Computed values

Within r²SCAN-D4//ωB97X-D3(BJ), the gas-phase dissociative ionization e⁻ + n-Si4H10 → SiH3SiH2SiH2SiH2⁺ (rearranged) + H + 2 e⁻ (parent molecule: tetrasilane) (remark: not checked against measurements) is found to have a minimum energy thermochemically required for the reaction at 0 K of 10.13 eV.

the reaction RuH₂(CO)₃(g) + e⁻ → RuH₂(CO)₂⁺(g, rearranged) + CO(g) + 2e⁻ was studied in r²SCAN-D4//ωB97X-D3(BJ) (remark: not checked against measurements), where its minimum energy thermochemically required for the reaction at 0 K equals 10.20 eV.

the gas-phase dissociative ionization e⁻ + ZnH(NEt2) → ZnH + NEt2⁺ (rearranged) + 2 e⁻ was studied in CCSD(T)//ωB97X-D3(BJ) (remark: not checked against measurements), where its minimum energy thermochemically required for the reaction at 0 K equals 8.46 eV.

the polar dissociation of an isolated Fe(CO)(NO)₂ molecule to Fe(NO)₂⁻ and CO⁺ by electron impact was studied in r²SCAN-D4//ωB97X-D3(BJ) (remark: not checked against measurements), where its minimum energy thermochemically required for the reaction at 0 K equals 14.38 eV.

Within B2GP-PLYP-D3(BJ)//ωB97X-D3(BJ), the gas-phase dissociative electron attachment e⁻ + Mo(CO)(NO) → Mo(CO)⁻ + NO (remark: not checked against measurements; a ground state's spin is unsure; spin-contaminated) is found to have a minimum energy thermochemically required for the reaction at 0 K of 2.06 eV.

Within r²SCAN-D4//ωB97X-D3(BJ), the gas-phase dissociative ionization e⁻ + SnOF2 → SnOF + F⁺ + 2 e⁻ (remark: not checked against measurements) is found to have a minimum energy thermochemically required for the reaction at 0 K of 21.25 eV.

Within r²SCAN-D4//ωB97X-D3(BJ), SiH₂⁻ formation through loss of neutral NSi₂H₆ in DEA to gaseous SiH₂(NSi₂H₆) (remark: not checked against measurements) is found to have a minimum energy thermochemically required for the reaction at 0 K of 2.45 eV.

the gas-phase ion-pair formation e⁻ + InMe2(NMe2) → InMe(NMe2)⁺ + CH3⁻ + e⁻ was studied in CCSD(T)//ωB97X-D3(BJ) (remark: not checked against measurements), where its minimum energy thermochemically required for the reaction at 0 K equals 8.82 eV.